Simulation summary

- LaZrPt in #62, (112) face: r2SCAN meta-GGA surface energy γ 1.25 J/m²
- CsLu2CuSe4 in #63, (001) face: r2SCAN meta-GGA surface energy γ 0.40 J/m²
- Ni2Rh3 in #12, (110) face: r2SCAN meta-GGA surface energy γ 2.44 J/m²
- AgZnGaTe3 in C2221, (010) surface: r2SCAN+rVV10 surface energy γ 0.46 J/m²
- alpha-GeS, (100) face: r2SCAN+D4 surface energy γ 0.23 J/m²
- defect chalcopyrite CdAl2Te4 in I-4, (102) surface: r2SCAN+rVV10 surface energy γ 0.55 J/m²
- LuSnSbO6 in #149, (10-11) face: r2SCAN meta-GGA surface energy γ 1.25 J/m²
- rocksalt MnTe in #225, (111) face: r2SCAN meta-GGA (remark: may be polar) surface energy γ 1.23 J/m²
- Ga2TeSe2 in #109, (110) face: r2SCAN meta-GGA surface energy γ 0.40 J/m²
- Hf4NiIr in I422, (321) surface: r2SCAN meta-GGA surface energy γ 2.09 J/m²
- perovskite SrIrO3, (010) face: r2SCAN meta-GGA surface energy γ 1.28 J/m²
- AlTi2O5 in #63, (023) face: r2SCAN meta-GGA surface energy γ 0.92 J/m²